Calculated properties

Q: What does HSE give for the (1 0 0) surface plane of tetragonal MnFe2Ni intermetallic [I4/mmm] (3.5 Å film)?
A: The theoretical band gap is 0.0 eV.

Task: estimate the HISS result for the (0 1 0) surface plane of orthorhombic Nb2W2Mo intermetallic [Fmm2] (6.8 Å film).
Answer: work function 4.9 eV

Task: estimate the GGA-PBEsol result for Al incorporated on the Pd sublattice (Al_Pd) in tetragonal PdNiGe (palladium nickel germanide) [P4/nmm] (1 in 8).
Answer: density of states within about 0.4 eV of the Fermi level 0.390 states/eV per atom

Task: estimate the TM result for orthorhombic Cl2 Li1 O4 Sb3 [Amm2].
Answer: theoretical band gap 1.9 eV

Task: estimate the optB88-vdW result for the (1 0 0) surface plane of tetragonal BaMg2AuZn intermetallic [I4mm] (4.5 Å film).
Answer: work function 2.9 eV

Task: estimate the r²SCAN result for monoclinic RbAgO2 (rubidium silver oxide) [C2/c].
Answer: formation energy -0.8 eV/atom

Task: estimate the GGA-PBEsol result for a neutral Pt-site vacancy (V_Pt) (site 4 of 4) in tetragonal YPt9Ga2 intermetallic [P4/mmm] (24-atom cell, from the pure elements).
Answer: formation energy 1.4 eV

Q: What does r²SCAN+rVV10 give for Ga incorporated on the Sn sublattice (Ga_Sn) (site 1 of 2) in trigonal HfSn2PtSe8 (hafnium tin platinum selenide) [P3m1] (1 in 6) (remark: doubtful)?
A: The theoretical widest gap near the Fermi level is 0.418 eV.

Q: What does vdW-DF-cx give for the tetragonal As1 La1 Ni1 Rh1 Sn1(1 0 0) surface [P4/nmm] (6.4 Å film) (remark: doubtful: it includes the strain energy of another functional's geometry)?
A: The surface energy is 1.4 J/m2.

Q: What does GGA-PBEsol give for Heusler ScPd2Sn?
A: The formation energy is -0.9 eV/atom.

Task: estimate the GGA-PBEsol result for Zr incorporated on the Ca sublattice (Zr_Ca) in monoclinic CaAl2O4 (calcium aluminum oxide) [P21/m] (1 in 4).
Answer: theoretical widest gap near the Fermi level 3.846 eV and theoretical gap between filled and empty levels 0.304 eV

Q: What does HSE give for the (1 1 0) surface plane of tetragonal Ti2WAl intermetallic [P4/mmm] (11.4 Å film)?
A: The work function is 4.6 eV.

Task: estimate the HSE result for trigonal CaAuAs (calcium gold arsenide) [P31m].
Answer: theoretical gap between filled and empty levels 0.000 eV

Q: What does r²SCAN give for Ru incorporated on the Ti sublattice (Ru_Ti) (site 1 of 2) in hexagonal BaTiO3 (1 in 6)?
A: The lattice constant a is 5.739 Å, the lattice constant c is 13.95 Å, the mean distance from the doped site to its 6 nearest neighbours is 2.001 Å and the change in volume per atom is 0.125 %.

Q: What does GGA-PBEsol give for a (010) film of TiNb3Ga2 intermetallic (about 13 Å thick (on the ordered crystal's own axes))?
A: The work function is 4.3 eV.

Task: estimate the GGA-PBEsol result for Pb incorporated on the Ge sublattice (Pb_Ge) (site 2 of 13) in triclinic C2 Ge13 Si1 [P1] (1 in 26).
Answer: theoretical gap between filled and empty levels 0.000 eV

Task: estimate the r²SCAN result for the (0 1 0) surface plane of orthorhombic BaIr2In5 intermetallic [Immm] (11.8 Å film).
Answer: mean distance to the nearest neighbour 2.749 Å, distance between the film's outermost nuclei 10.74 Å and shortest distance between two atoms 2.576 Å

Q: What does GGA-PBEsol give for neutral antisite Ca on the Rh sublattice (Ca_Rh) in cubic CaRh3O4 (calcium rhodium oxide) [Pm-3n] (32-atom cell, from the pure elements)?
A: The formation energy is -2.8 eV.

Q: What does DFT-LDA give for monoclinic Ge2 Se8 Si1 Sn1 [C2]?
A: The electron effective mass is 0.30 m_e.

Q: What does HSE03 give for monoclinic Br1 Cl1 Zr1 [P21/m]?
A: The theoretical band gap is 0.7 eV.

Task: estimate the TM result for neutral interstitial Pb (Pb_i) in orthorhombic Cl1 O3 Pb1 V1 [Pnma] (48-atom cell, from the pure elements) (remark: doubtful: it includes the strain energy of another functional's geometry).
Answer: formation energy 1.7 eV

Task: estimate the GGA-PBEsol result for the (1 1 0) surface plane of monoclinic Pt4NiCu5 intermetallic [C2/m] (10.9 Å film).
Answer: magnetic moment 0.1 μB/atom

Q: What does GGA-PBEsol give for Ga incorporated on the Au sublattice (Ga_Au) in monoclinic LaAu2ZnAl2 intermetallic [C2/m] (1 in 8)?
A: The density of states within about 0.4 eV of the Fermi level is 0.428 states/eV per atom.

Q: What does HISS give for triclinic Fe2Co3NiPd2 intermetallic [P-1] (remark: doubtful: it includes the strain energy of another functional's geometry)?
A: The energy of mixing from Fe2Co3Ni3 and Fe2Co3Pd3 in the C2/m structure is -11.28 meV/atom.